DFT results

Task: estimate the r2SCAN+rVV10 result for a shorted Hf₀.₅Zr₀.₅O₂-based FeCAP (Pca21 phase, (001) orientation) with W(001) electrodes (8 cation planes thick, ordered alloy, bcc W strained to fit the film, abrupt single-domain model, polarization counted from cubic fluorite) (remark: not checked against measurements; the electrode is strained by up to 5.2%).
Answer: out-of-plane electric field E_z inside the film (negative if antiparallel to P) 1.7 MV/cm

Q: What does r2SCAN+rVV10 give for a shorted capacitor of polar (Pca21) HfO2 (001) between Mo(110) electrodes (8 cation planes thick, bcc Mo strained to fit the film, abrupt single-domain model, polarization counted from cubic fluorite, with 1/2 N added for each outermost cation at its top interface, polarized away from the top interface) (remark: not checked against measurements)?
A: The out-of-plane electric field E_z inside the film (negative if antiparallel to P) is 2.4 MV/cm.

Task: estimate the r2SCAN+rVV10 result for a shorted capacitor of polar (Pca21) ZrO2 (001) between W(110) electrodes (8 cation planes thick, bcc W strained to fit the film, abrupt single-domain model, polarization counted from cubic fluorite, with 1 O removed for each outermost cation at its top interface, polarized toward the top interface) (remark: not checked against measurements).
Answer: out-of-plane electric field E_z inside the film (negative if antiparallel to P) -5.1 MV/cm

Q: What does TASK on r2SCAN+rVV10 geometries give for a short-circuited WN(0001)/HfO₂(001)/WN(0001) capacitor with a polar Pca2_1 film and N-terminated electrodes (8 cation planes thick, NiAs-type WN strained to fit the film, abrupt single-domain model, polarization counted from cubic fluorite) (remark: not checked against measurements; the electrode is strained by up to 6.7%; an electrode reconstructed)?
A: The out-of-plane electric field E_z inside the film (negative if antiparallel to P) is 20.0 MV/cm.